At the HISS level, Re incorporated on the Mg sublattice (Re_{Mg}) in periclase (magnesium oxide) (net spin 1 μB at charge +4 and 2 μB at charge +3) (remark: an unsure charge correction; such values missed their lab check) shows a relaxation energy (charge +4, from the geometry of charge +3) of 1.20 eV, a Huang Rhys factor (charge +4, from the geometry of charge +3) of 15, an effective phonon energy (charge +4, along the +4/+3 configuration coordinate) of 79 meV, a relaxation energy (charge +3, from the geometry of charge +4) of 1.24 eV, a Huang Rhys factor (charge +3, from the geometry of charge +4) of 16 and an effective phonon energy (charge +3, along the +4/+3 configuration coordinate) of 76 meV.